Computed values

monoclinic HfTeSe<sub>4</sub> [P2/m, No. 10] by LDA (remark: doubtful) -> hole mass (harmonic mean over directions) 0.238 m_e
Sc5CN4 [I4/m], (001) surface, 9.0 Å film by PBEsol -> surface energy 1.39 J/m²
tetragonal TiCoNiZn [I-4m2, No. 119], (100) surface, 5.8 Å thick film by r²SCAN+rVV10 -> density of states within about 0.2 eV of the Fermi level 0.956 states/eV per atom
NdRu2P2 [I4/mmm] by MS-B86bl (remark: not the ground state) -> density of states within about 0.2 eV of the Fermi level 1.325 states/eV per atom, spin polarisation near the Fermi level 71.62 %, largest spin moment on one atom 2.950 μB
orthorhombic Ca<sub>2</sub>GeS<sub>4</sub> [Fddd, No. 70], (001) surface, 11.3 Å thick film by LDA -> electron affinity 4.23 eV
hexagonal CsZnAs [P6<sub>3</sub>/mmc, No. 194], neutral zinc-on-arsenic antisite defect, 24 atoms/cell by HSE06 (remark: doubtful: the moment doesn't fit the electron count, so bands are partly filled on this k-mesh) -> calculated gap between filled and empty levels 0.000 eV, net spin moment of the cell 1.5 μB, largest spin moment on one atom 0.134 μB
orthorhombic Pd<sub>7</sub>Ag<sub>5</sub> [Pmm2, No. 25], palladium-site lithium (site 1 of 5), 1-in-21 replacement by PBEsol -> substitution energy -0.79 eV
monoclinic CaV<sub>2</sub>O<sub>6</sub> [C2/m, No. 12], vanadium-site rhenium, with 16.7% rhenium by TPSS (remark: doubtful) -> net spin moment of the cell 1.999 μB
orthorhombic Ag<sub>3</sub>PS<sub>4</sub> [Pmn2<sub>1</sub>, No. 31], phosphorus-site molybdenum, 1-in-4 replacement by HSE06 -> calculated gap between filled and empty levels 0.940 eV, net spin moment of the cell 1 μB, largest spin moment on one atom 0.662 μB
rhombohedral GeHfO<sub>3</sub> [R3m, No. 160] by r²SCAN+D3(BJ) -> volume 13.9 Å³ per atom
trigonal Ti<sub>3</sub>CAsN [P-3m1, No. 164], neutral vacancy on the titanium sublattice (next to 3 C), 48-atom supercell, referenced to the pure elements by BEEF-vdW (remark: doubtful: it includes the strain energy of another functional's geometry) -> defect formation energy 4.79 eV
La2PuB6C3 [R-3m] by PET-OMat-S (machine-learned potential) (remark: not the ground state) -> bulk modulus 147 GPa